DFT results

Ruddlesden-Popper Sr4Ti3O10 with 1 La for Sr and 1 Sc for Ti in 2 formula units, lowest arrangement found, stress-free, space group P1, the ideal Ruddlesden-Popper cell's axes a ≤ b by DFT-PBEsol (remark: not checked against measurements; the Ruddlesden-Popper cell can't hold tilts that may lower it; the cell is polar, so this may be a frozen ferroelectric's response; includes local shifts around the defects) => P_ion (formal charges) 5.3 μC/cm2
rutile TiO2 with 2 Y for Ti and 1 O vacancy in 8 formula units, lowest arrangement found, (101) film clamped to the lattice of SnO2, space group P1, the ideal rutile cell's axes by DFT (LDA) (remark: not checked against measurements; the film keeps a shear from its dopants' order; undoped rutile TiO2 comes out much too soft; includes local shifts around the defects) => P_ion (formal charges) 9.3 μC/cm2
perovskite CaTiO3 with 1 In for Ti and 1 F for O in 8 formula units, lowest arrangement found, stress-free, space group P1, pseudocubic axes a ≤ b ≤ c by r2SCAN+rVV10 (remark: not checked against measurements; functionals disagree on how polar it is; the cell is polar, so this may be a frozen ferroelectric's response; includes local shifts around the defects) => P_ion (formal charges) 6.7 μC/cm2
(Na, Nb) co-substituted perovskite CaTiO3 (4 Na on Ca sites and 4 Nb on Ti sites per 8 formula units), one SQS realization, zero-stress geometry, s.g. P1, a ≤ b ≤ c in pseudocubic notation by r2SCAN+rVV10 (remark: not checked against measurements; the perovskite cell's tilts and polarity may come from its cation order; the cell is polar, so this may be a frozen ferroelectric's response; includes local shifts around the defects) => P_ion (formal charges) 12.0 μC/cm2